First-principles data

Calculations on a free-standing (010) slab of polar orthorhombic (Pca21) Hf₀.₅Zr₀.₅O₂ with 6 cation layers (polar axis c, Hf and Zr in alternate planes, 2×1 cell, bare, doped with 1 Ti for Hf per 53 Å² cell, dopants in the middle layers) with r2SCAN+rVV10 (remark: not checked against measurements) yield a mean effective coordination number of Ti of 5.5, a mean bond length of Ti of 1.962 Å, a mean Bader charge of Ti of 2.34 e and a mean change in the bond vectors far from the dopants of 0.13 Å.